Calculated properties

hybrid DFT (HSE06) run on MgMnAs2O7 [P21/c] finished: theoretical band gap = 3.65 eV
DFT (r2SCAN) run on orthorhombic ScFeOs [Imma, orthorhombic] finished: resistivity times mean free path along worst axis = 18.8 ×10⁻¹⁶ Ω m², spin polarisation of current = -2 %
DFT (r2SCAN) run on orthorhombic Pt₅Sb₂ [Cmcm, orthorhombic], Sb-121 Moessbauer spectrometry finished: isomer shift against InSb (Sb) = 0.80 mm/s, quadrupole coupling (Sb) = -3.18 mm/s, field gradient Vzz (Sb) = 7.26 ×10²¹ V/m², field gradient's asymmetry (Sb) = 0.41
DFT (r2SCAN) run on tetragonal BaRhIrGe₂ [I4̄m2, tetragonal] finished: states at Fermi level with spin-orbit coupling = 0.22 per eV per atom
DFT (r2SCAN) run on cubic V₆PdSn [Pm3̄, cubic] finished: quadrupole coupling size (Pd) = 34.7 MHz, highest NQR line (Pd) = 10.4 MHz, field gradient Vzz (Sn) = 1.49 ×10²¹ V/m², field gradient's asymmetry (Sn) = 0.00
r2SCAN with spin–orbit coupling run on orthorhombic Ag₂TaNbO₆ [P2₁2₁2, orthorhombic] finished: valence spin splitting = 6 meV, valence spin splitting coefficient α = 0.14 eV Å, conduction spin splitting = 4 meV, conduction spin splitting coefficient α = 0.16 eV Å
r2SCAN shifted to the HSE06 gap run on orthorhombic Ho(TeO₃)Cl [Pnma, orthorhombic] (remark: 4f levels left out) finished: onset of direct absorption at 1 per μm = 5.36 eV, theoretical onset above band gap = 0.07 eV, onset of direct absorption at 10 per μm = 5.38 eV, direct absorption at 589 nm = 0.00 per μm, efficiency of an ideal solar cell 0.5 μm thick by direct absorption = 0.0 %
DFT (r2SCAN) run on orthorhombic LiB₆C [Amm2, orthorhombic] finished: gap slope with pressure = -7.3 meV/GPa, theoretical gap slope with log volume = 1.44 eV, theoretical least direct gap slope with log volume = 1.09 eV, hydrostatic bulk modulus = 198 GPa